r2SCAN shifted to the HSE06 gap gives KGdP₂O₇ (C2, No. 5) an optical absorption edge at 1 μm⁻¹ (direct transitions only) of 7.45 eV, a calculated offset of the absorption onset above the band gap of 0.22 eV, an optical absorption edge at 10 μm⁻¹ (direct transitions only) of 8.94 eV, a direct optical absorption coefficient α at λ = 589 nm of 0.00 per μm and a maximum theoretical PV efficiency for a 0.5-micrometer-thick absorber (direct absorption only) of 0.0 %.